Computed values

substitutional defect As_Se in an unsupported 1T-SnSe2 sheet one monolayer thick by r²SCAN+rVV10 (remark: the same atoms are lower as another defect; such values missed their lab check) -> transition level above valence band (+2/+1) -0.63 eV, transition level below conduction band (+2/+1) 1.73 eV, transition level relative to the vacuum level (+2/+1) -6.96 eV, transition level above valence band (+1/-1) 0.62 eV, transition level below conduction band (+1/-1) 0.49 eV, transition level relative to the vacuum level (+1/-1) -5.72 eV
rutile (titanium dioxide), point defect V_{Ti}, overall spin moment 1 μB when the defect charge is -1, 0 μB when it is -2, metastable arrangement when it is -2 by DD-r²SCAN (remark: one charge is never the lowest (negative U); depends on the cell's size) -> transition level above valence band (-1/-2) 1.70 eV, transition level below conduction band (-1/-2) 1.77 eV
indium phosphide, point defect P_{In}, total magnetic moment 0 μB for q = +2 and 1 μB for q = +1 by HISS (remark: this method missed its lab check) -> transition level above valence band (+2/+1) 1.16 eV, transition level below conduction band (+2/+1) 0.57 eV
zinc-blende GaAs in F-43m, S on As's site next to a vacancy of Ga, net spin 1 μB at charge -1 and 0 μB at charge -2 by DD-r²SCAN -> transition level above valence band (-1/-2) 0.51 eV, transition level below conduction band (-1/-2) 0.84 eV
zinc orthostannate in P4_122, point defect Al_{Sn} by G₀W₀@r²SCAN + r²SCAN relaxation energies (remark: may be too deep; the host's gap may be too narrow; the carriers probably lie mostly on the host's atoms; not converged with the cell's size; not checked against measurements) -> transition level above valence band (0/-1) 0.88 eV
MgZnSe2 in P-4m2, point defect Ir_{Mg}, ordered phase of the alloy by r²SCAN+rVV10 with HSE06 band edges (remark: spin-orbit coupling matters here, and is left out; less sure for a partly filled d or f shell; the host's gap may be too narrow) -> transition level above valence band (+2/+1) 0.53 eV, transition level below conduction band (+2/+1) 2.41 eV, transition level above valence band (+1/0) 1.12 eV, transition level below conduction band (+1/0) 1.82 eV, transition level above valence band (0/-1) 2.50 eV, transition level below conduction band (0/-1) 0.45 eV
GaAl7N8 in Cm, C on Al's site, an ordered alloy, on the 4b site with 4 N neighbours at a mean 1.89 Å by r²SCAN with HSE06 band edges (remark: a charge may not be stable; an unsure finite-size correction; the host's gap may be too narrow; this method missed its lab check) -> transition level above valence band (-2/-3) 5.11 eV, transition level below conduction band (-2/-3) 0.12 eV
ScAl7N8 in Cm, Br on N's site, an ordered alloy, on the 2a site with 4 Al neighbours at a mean 1.94 Å by HSE06 hybrid DFT (remark: not converged with the cell's size; a charge may not be stable; the host's gap may be too narrow) -> transition level above valence band (0/-1) 5.33 eV, transition level below conduction band (0/-1) 0.02 eV
m-hafnium oxide, La_{Hf}-C_{O} pair, 3-coordinate O site, mean O–Hf bond length 2.08 Å, spin-only moments 1 μB (charge +2) and 2 μB (charge +1), charge +2 in a higher-lying local minimum by r2SCAN meta-GGA (remark: it has rearranged away from the named sites; one charge is never the lowest (negative U); this method missed its lab check) -> transition level above valence band (+2/+1) 1.59 eV, transition level below conduction band (+2/+1) 2.99 eV
B-tantalum pentoxide, point defect Pd_{Ta} by DD-RSH-CAM (remark: less sure for a partly filled d or f shell) -> transition level above valence band (+1/0) 1.67 eV, transition level below conduction band (+1/0) 3.98 eV, transition level above valence band (0/-1) 2.15 eV, transition level below conduction band (0/-1) 3.49 eV, transition level above valence band (-3/-4) 5.11 eV, transition level below conduction band (-3/-4) 0.53 eV
Ga3AlP4 in P-43m, point defect Au_{Ga}, ordered phase of the alloy by r²SCAN with HSE06 band edges (remark: spin-orbit coupling matters here, and is left out; less sure for a partly filled d or f shell) -> transition level above valence band (+1/0) 0.16 eV, transition level below conduction band (+1/0) 2.12 eV, transition level above valence band (0/-1) 0.76 eV, transition level below conduction band (0/-1) 1.52 eV, transition level above valence band (-1/-2) 1.27 eV, transition level below conduction band (-1/-2) 1.02 eV
zinc-blende SiGe in F-43m, Au on Si's site, an ordered alloy, net spin 0 μB at charge -1 and 1 μB at charge -2 by HISS (remark: the spin is unsure; the same atoms are lower as another defect; this method missed its lab check) -> transition level above valence band (-1/-2) 1.12 eV, transition level below conduction band (-1/-2) 0.23 eV